{"compound": "HfSn2S6", "space_group": "P-31m", "method": "DFT-LDA", "remark": "doubtful: it includes the strain energy of another functional's geometry", "energy of formation [eV per atom]": -0.83}
{"compound": "ordered Ga0.625Al0.375As", "space_group": "R3m", "system": "lead-on-aluminum substitution (site 2 of 3), 1 in every 9 substituted", "method": "r²SCAN", "theoretical gap between filled and empty levels [eV]": 0.000}
{"compound": "SrB2S4", "space_group": "Cc", "system": "bismuth-on-sulfur substitution (site 2 of 4), 1 in every 24 substituted", "method": "HSE", "remark": "doubtful: the result may have an error that comes from the set-up or the analysis", "largest spin moment on one atom [μB]": 0.195}
{"compound": "Ti2WNi", "space_group": "Cmmm", "method": "EAM (force field)", "bulk modulus [GPa]": 163}
{"compound": "TiMo2Si2C5", "space_group": "R3m", "system": "tantalum-on-titanium substitution, 1 in every 4 substituted", "method": "HSE", "density of states within about 0.4 eV of the Fermi level [states/eV per atom]": 0.289}
{"compound": "V7Rh", "space_group": "I4/mmm", "system": "Zr substituting for V (next to 1 Rh and 13 V), 1 in 28", "method": "r²SCAN", "density of states within about 0.4 eV of the Fermi level [states/eV per atom]": 1.016}
{"compound": "Y4RhNi (0 1 0) surface", "space_group": "C2/c", "system": "t_film = 13.1 Å", "method": "r²SCAN", "density of states within about 0.2 eV of the Fermi level [states/eV per atom]": 1.028}
{"compound": "ScPdAuZn", "space_group": "F-43m", "method": "HSE", "density of states within about 0.2 eV of the Fermi level [states/eV per atom]": 0.373, "mean Fermi velocity [10⁵ m/s]": 8.643}
{"compound": "WFe2Al", "space_group": "P4/mmm", "system": "In substituting for Al, 1 in 8", "method": "GGA-PBEsol", "density of states within about 0.4 eV of the Fermi level [states/eV per atom]": 0.876, "spin polarisation near the Fermi level [%]": 40.30, "net spin moment of the cell [μB]": 7.686, "largest spin moment on one atom [μB]": 0.646}
{"compound": "AgCuAl2", "space_group": "P3m1", "method": "r²SCAN", "density of states within about 0.4 eV of the Fermi level [states/eV per atom]": 0.277}
{"compound": "Pd20Te7", "space_group": "R-3", "system": "Se substituting for Te (12-fold site), 1 in 14", "method": "GGA-PBEsol", "lattice constant a [Å]": 11.78, "lattice constant c [Å]": 11.16, "mean distance from the doped site to its 12 nearest neighbours [Å]": 2.826, "change in volume per atom [%]": -0.545}
{"compound": "Ca2SnS4", "space_group": "Pbam", "system": "neutral missing tin atom, relative to the pure elements, supercell of 28 atoms", "method": "GGA-PBEsol", "remark": "doubtful", "defect formation energy [eV]": 6.24}
{"compound": "Bi2Al4O9", "space_group": "Pbam", "system": "cadmium-on-aluminum substitution (6-fold site), 1 in every 8 substituted", "method": "HLE16", "largest spin moment on one atom [μB]": 0.194}
{"compound": "Fe4Ge", "system": "slab cut parallel to the (110) plane, thickness ≈ 9 Å, Co substituted for the outermost Fe", "method": "GGA-PBEsol", "mean distance to the nearest neighbour [Å]": 2.392, "height between the outermost atoms [Å]": 7.546, "distance from a replaced site to the nearest atom of the rest of the film [Å]": 2.364}
{"compound": "IrRh2Pt", "space_group": "P4/mmm", "method": "GGA-PBEsol", "density of states within about 0.4 eV of the Fermi level [states/eV per atom]": 1.196}
{"compound": "Fe6CoNi5", "space_group": "P4/mmm", "system": "platinum-on-cobalt substitution, 1 in every 4 substituted", "method": "r²SCAN", "substitution energy [eV]": -0.55}
{"compound": "Sc5Co2", "space_group": "C2/c", "system": "(001) surface, 15.8 Å film", "method": "r²SCAN+rVV10", "density of states within about 0.2 eV of the Fermi level [states/eV per atom]": 1.025}
{"compound": "zircon dysprosium vanadate (1 1 0) surface", "system": "t_film = 5.0 Å", "method": "HSE", "ionization potential [eV]": 8.57}
{"compound": "CaLa2Zn (0 0 1) surface", "space_group": "Immm", "system": "t_film = 12.3 Å", "method": "HSE03", "work function [eV]": 2.55}
{"compound": "Ti3As", "space_group": "I-4", "method": "MS-PBEl", "density of states within about 0.4 eV of the Fermi level [states/eV per atom]": 0.819}
{"compound": "Nb13Au3", "space_group": "Pmmm", "system": "neutral gold antisite on the niobium site (site 3 of 6), calculated in a cell of 32 atoms", "method": "HISS", "density of states within about 0.4 eV of the Fermi level [states/eV per atom]": 0.740}
{"compound": "Ca2Fe2Ge2N", "space_group": "C2/m", "system": "carbon-on-nitrogen substitution, 1 in every 4 substituted", "method": "r²SCAN+rVV10", "density of states within about 0.4 eV of the Fermi level [states/eV per atom]": 0.440}
{"compound": "Y5HfN6", "space_group": "C2/m", "method": "GGA-PBEsol", "density of states within about 0.4 eV of the Fermi level [states/eV per atom]": 0.123, "shear modulus (Hill average) [GPa]": 140.6, "Young's modulus (Hill average) [GPa]": 337.8, "Poisson's ratio (Hill average)": 0.201, "longitudinal speed of sound in a polycrystal [km/s]": 7.249, "transverse speed of sound in a polycrystal [km/s]": 4.435}
{"compound": "Ce2O2S", "space_group": "P-3m1", "method": "GGA-PBEsol", "volume [Å³ per atom]": 17.6}
{"compound": "Sr2N2Cl (0 1 0) surface", "space_group": "C2/c", "system": "t_film = 6.1 Å", "method": "r²SCAN+SOC", "remark": "doubtful: it includes the strain energy of another functional's geometry", "surface energy [J/m²]": 0.71}
{"compound": "FePdSb4 (0 0 1) surface", "space_group": "P21/c", "system": "t_film = 12.8 Å", "method": "optB88-vdW", "remark": "doubtful: it includes the strain energy of another functional's geometry", "surface energy [J/m²]": 0.79}
{"compound": "BaNb7O9", "space_group": "P4/mmm", "system": "Cl substituting for O (site 1 of 4), 1 in 18", "method": "r²SCAN", "density of states within about 0.4 eV of the Fermi level [states/eV per atom]": 0.244}
{"compound": "ordered Cd0.375Hg0.625Te", "space_group": "Cm", "system": "neutral missing tellurium atom (site 5 of 8), calculated in a cell of 32 atoms", "method": "GGA-PBEsol", "theoretical gap between filled and empty levels [eV]": 0.130}
{"compound": "LaAgSeSO8", "space_group": "P3m1", "method": "SCAN", "remark": "doubtful: it includes the strain energy of another functional's geometry", "energy of mixing from LaAgS2O8 and LaAgSe2O8 in the P-3m1 structure [meV/atom]": 7.202}
{"compound": "Sc3Pt2Zn9", "space_group": "C2/m", "system": "neutral missing platinum atom, calculated in a cell of 28 atoms", "method": "r²SCAN+SOC", "density of states within about 0.4 eV of the Fermi level [states/eV per atom]": 0.501}
{"compound": "HfCuGe2 (1 0 0) surface", "space_group": "P4/nmm", "system": "t_film = 3.8 Å", "method": "DFT-LDA", "work function [eV]": 4.68}
{"compound": "Mg3Y3IrCuZn", "space_group": "P3", "system": "neutral oxygen at an interstitial site, relative to the pure elements, supercell of 27 atoms", "method": "HSE", "remark": "doubtful: it includes the strain energy of another functional's geometry", "defect formation energy [eV]": -4.33}